Computed values

| compound | symmetry | system | functional | remark | frequency at which the cumulative κ_L reaches 50% of its total [THz] | Λ_ph at 50% cumulative κ_ph [nm] |
|---|---|---|---|---|---|---|
| wurtzite ZnO | - | Br_O center, charge state +1, free-carrier scattering neglected, defect concentration 1 × 10²⁰ cm⁻³, T = 300 K, RTA | PBEsol (partly with r2SCAN force constants) + T-matrix and Boltzmann transport | the same calculation in r2SCAN missed its lab check on dopants that give free carriers; the defect's scattering is probably a little low | 1.8 | 90 |
| zinc-blende AlP | F-43m | Cr on Al's site, charge +1, 2 unpaired electrons, no free-carrier scattering, 1e20 defects/cm³, 300 K, relaxation-time approximation | HSE06 (partly with r2SCAN force constants) + T-matrix and Boltzmann transport | the same calculation in r2SCAN missed its lab check on dopants that give free carriers; the defect's scattering is probably a little low; leaves out scattering by the defect's spin or reorientation | 2.4 | 310 |
| diamond-cubic Ge | Fd-3m | Te on Ge's site, neutral, 1e20 defects/cm³, 300 K, relaxation-time approximation | PBEsol (partly with r2SCAN force constants) + T-matrix and Boltzmann transport | the same calculation in r2SCAN missed its lab check; from a small supercell, whose images affect the defect strongly; the host's gap nearly or wholly closes in this functional; the force constants are rough | 0.99 | 690 |
| diamond cubic Si | Fd-3m | Rh_Si center, charge state -1, free-carrier scattering neglected, defect concentration 1 × 10²⁰ cm⁻³, T = 300 K, RTA | r2SCAN + T-matrix and Boltzmann transport | this method missed its lab check on dopants that give free carriers; rough, as its electronic state depends on the k-points; its structure depends on the supercell's size | 3.6 | 63 |
| zinc-blende SiC | - | vanadium-for-C substitution, Q = +1 e, N_unpaired = 2, V shifted off the lattice site (quasi-interstitial with adjacent vacancy), free-carrier scattering omitted, N_defect = 1 x 10^20 cm^-3, at 300 K within the RTA | r2SCAN + T-matrix and Boltzmann transport | this method missed its lab check on dopants that give free carriers; the defect's scattering is probably a little low; leaves out scattering by the defect's spin or reorientation; may not be converged in the phonon mesh | 1.8 | 3700 |
| zinc-blende GeSi | F-43m | Ag on Ge's site, ordered model, charge -1, no free-carrier scattering, 1e20 defects/cm³, 300 K, relaxation-time approximation | HSE06 (partly with r2SCAN force constants) + T-matrix and Boltzmann transport | the same calculation in r2SCAN missed its lab check on dopants that give free carriers; rough, as its electronic state depends on the k-points; the real, disordered material conducts heat much less well; the force constants are rough | 1.3 | 220 |
| zinc-blende ZnSe | F-43m | In_Zn center, charge state +1, free-carrier scattering neglected, defect concentration 1 × 10²⁰ cm⁻³, T = 300 K, RTA | HSE06 (partly with r2SCAN force constants) + T-matrix and Boltzmann transport | the same calculation in r2SCAN missed its lab check on dopants that give free carriers; the defect's scattering is probably a little low | 1.4 | 90 |
| MgO | Fm-3m | Bi on Mg's site, charge +3, no free-carrier scattering, 1e20 defects/cm³, 300 K, relaxation-time approximation | PBEsol (partly with r2SCAN force constants) + T-matrix and Boltzmann transport | the same calculation in r2SCAN missed its lab check on dopants that give free carriers; the defect's scattering is probably a little low | 6.6 | 17 |
| wurtzite InN | P63mc | Hf_In center, charge state +1, free-carrier scattering neglected, defect concentration 1 × 10²⁰ cm⁻³, T = 300 K, RTA | PBEsol (partly with r2SCAN force constants) + T-matrix and Boltzmann transport | the same calculation in r2SCAN missed its lab check on dopants that give free carriers; the defect's scattering is probably a little low; the host's gap nearly or wholly closes in this functional | 2.2 | 210 |
| ZnInGaO4 | R3m | Ag on Zn's site, ordered model, charge +1, no free-carrier scattering, 1e20 defects/cm³, 300 K, relaxation-time approximation | PBEsol (partly with r2SCAN force constants) + T-matrix and Boltzmann transport | the same calculation in r2SCAN missed its lab check on dopants that give free carriers; the defect's scattering is probably a little low; the real, disordered material conducts heat much less well | 1.3 | 210 |
| tetragonal rutile SnO2 | - | Co_Sn center, charge state q = 0, spin S = 1/2, defect density 1×10²⁰ cm⁻³, relaxation time approximation at 300 K | PBEsol (partly with r2SCAN force constants) + T-matrix and Boltzmann transport | the same calculation in r2SCAN missed its lab check; leaves out scattering by the defect's spin or reorientation; sensitive to a small gap between the defect's levels | 2.6 | 69 |
| monoclinic ZrO2 | P21/c | vacant O lattice site, 3-coordinated O site, charge state 0, 1×10^20 defects per cm³, T = 300 K, RTA | PBEsol (partly with r2SCAN force constants) + T-matrix and Boltzmann transport | the same calculation in r2SCAN missed its lab check; the change in the bonds probably reaches beyond the atoms calculated; the host's anharmonic force constants fit less well than usual; a lower structure may have been missed; this charge state may not be the stable one | 2.7 | 23 |
| wurtzite GaN | P63mc | Fe_i center, RTA at 300 K, q = +1, S = 3/2, n_def = 1×10²⁰ cm⁻³, without phonon–carrier scattering | HSE06 (partly with r2SCAN force constants) + T-matrix and Boltzmann transport | the same calculation in r2SCAN missed its lab check on dopants that give free carriers; the defect's scattering is probably a little low; leaves out scattering by the defect's spin or reorientation | 2.0 | 950 |
| zinc-blende GaSb | - | Cu_i center, charge state +1, free-carrier scattering neglected, defect concentration 1 × 10²⁰ cm⁻³, T = 300 K, RTA | r2SCAN + T-matrix and Boltzmann transport | this method missed its lab check on dopants that give free carriers; the defect's scattering is probably a little low | 1.1 | 550 |